Computed values

When zinc incorporated on the aluminum sublattice (ZnAl) (site 1 of 4) in Al8La3Sr (space group P3m1) (substitution level 1/24) is calculated with PBEsol, the energy of substitution is 0.3 eV.

We ran PBEsol on Be2MgHg2Se3Te2 (space group Cm) and found that its electron effective mass m* is 0.09 m_0.

When aluminum incorporated on the copper sublattice (AlCu) in stannite CZTSe (substitution level 1/8) is calculated with HSE06, the calculated widest DOS gap near the Fermi level E_F is 0.450 eV and the calculated E_gap (HOMO-LUMO) is 0.000 eV. Measurements on undoped Cu2ZnSnSe4 (I-4) find a band gap of 1.0 eV (direct).

When the (010) surface of KAuSe (space group Cmcm) (16.3 Å film) is calculated with HSEsol, the calculated bandgap is 2.8 eV.

We ran PBEsol+DMFT on a (100) slab of Ga2Co2Sr (space group P4/nmm) (slab thickness = 6.2 Å) and found that its calculated bandgap is 0.0 eV.

We ran MS-PBEl on VS2 (space group P42/mnm) and found that its average DOS within approximately ±0.4 eV of the Fermi level is 0.794 states/eV per atom.

We ran LAK on a neutral iridium antisite on the scandium site (IrSc) in CrIrSc2O8 (space group Cmmm) (supercell size: 24 atoms) (remark: doubtful) and found that its average DOS within approximately ±0.4 eV of the Fermi level is 0.266 states/eV per atom, its spin polarisation near the Fermi level is 49.56 %, its total spin magnetic moment of the cell is 4.023 μB and its largest atomic spin magnetic moment is 2.238 μB.

When a neutral hydrogen interstitial defect (H_{i}) in Co5Se8 (space group I-4m2) (Se-rich limit, 26-atom supercell) is calculated with r2SCAN, the formation energy E_f is 0.1 eV.

When SnAl4GeTe2 (space group I-4) is calculated with PBEsol, the volume per atom is 28 Å³/atom.

When AlGa2In3N6 (space group R3) is calculated with PET-OMAD-S (machine-learned potential), the heat of formation is -0.4 eV atom⁻¹.

When a (100) slab of PtFe8 (space group I4/mmm) (slab thickness = 8.6 Å) is calculated with r2SCAN, the E_vac − E_F is 3.9 eV.

We ran SevenNet-l3i5 (machine-learned potential) on In5YCa4 (space group P4/mmm) and found that its volume per atom is 29 Å³/atom.

We ran HSE06 on a (10-11) slab of Au2Ti2C (space group R-3m) (slab thickness = 7.9 Å) (remark: doubtful: it includes the strain energy of another functional's geometry) and found that its surface energy per unit area is 1.7 J/m².

We ran HISS on the (001) surface of Ba4PdAu (space group C2/c) (12.7 Å film) and found that its calculated bandgap is 0.0 eV.

When a neutral arsenic self-interstitial (As_{i}) in Al2Ga3InAs6 (space group P1) (supercell size: 24 atoms) is calculated with HSE06, the calculated E_gap (HOMO-LUMO) is 0.000 eV.

When In substituting for Cd (4-fold site) in NaCd4As3 (space group R-3m) (1 in 16) is calculated with r2SCAN, the average DOS within approximately ±0.4 eV of the Fermi level is 0.106 states/eV per atom.